compound; symmetry; method; result
Cs3Na2I3Cl2; I4/mmm; r2SCAN+rVV10; "theoretical smallest direct gap 4.25 eV; theoretical band-gap energy (incl. SOC) 3.94 eV"
C12H14N2O; P21; r2SCAN+rVV10; "average Bader volume per C atom 10.0 Å³; average Bader volume per H atom 6.2 Å³; average Bader volume per O atom 16.8 Å³; average Bader volume per N atom 13.3 Å³"
SrRh2Ga2; I4/mmm; DFT-r2SCAN; "unscreened intraband plasma energy 2.63 eV; lowest plasmon energy 13.03 eV; plasmonic quality factor −ε1/ε2 at 633 nm 0.39; absorptance averaged over the solar spectrum in the opaque limit 41 %; fraction of daylight transmitted by a 10-nm-thick film 31 %; width of the hyperbolic region 0.00 eV"
intermetallic Yb2Pd6In13; C2/m; DFT-r2SCAN; "ytterbium 5d density of states at the Fermi energy per eV per ytterbium atom 0.32; ytterbium 4f density of states at the Fermi energy per eV per ytterbium atom 0.98; palladium 4d density of states at the Fermi energy per eV per palladium atom 0.14; indium 5s density of states at the Fermi energy per eV per indium atom 0.047; indium 5p density of states at the Fermi energy per eV per indium atom 0.22"
potassium bismuth telluride KBiTe2; R-3m; r2SCAN+rVV10; "ab-plane effective electron mass 0.13 m0; electron effective mass along the c axis 1.4 m0"
RaBiBS4; C2/m; r2SCAN+rVV10; "principal EFG component Vzz at the B site 2.80 ×10²¹ V/m²; B quadrupolar asymmetry parameter ηQ 0.07; abs(CQ) for B 2.75 MHz; highest pure quadrupole resonance frequency of boron 1.38 MHz"
yttrium scandium hafnium arsenide Y2ScHfAs4; P2/m; DFT-r2SCAN; "elastic constant C11 179 GPa; elastic constant C12 47.3 GPa; elastic constant C13 62.5 GPa; elastic constant C22 180 GPa; elastic constant C23 63.0 GPa; elastic constant C33 165 GPa"
LiBaAgSiS4; I-4; DFT-r2SCAN; E_f -1.3 eV per atom